Computed values

Crystal & Case & Method & Remark & ΔE, separated reactants → adsorbed products [eV] \\
\hline
dried amorphous SiO2, with strained, exposed Si and 1.4 free OH per nm² & reaction O-H* + Ru(tmm)(CO)3 → O-Ru(CO)3(tmm·H)* (Ru(tmm)(CO)3 = tricarbonyl(trimethylenemethane)ruthenium) at a full inhibitor layer of butanethiol (bound by BuSH → C4H9S* + H*; 0.7 per nm²), 1.45 nm² cell & optB88-vdW//r²SCAN+rVV10 & not checked against measurements; one patch of a glass that a learned potential made; the slab has a lower form & -1.08 \\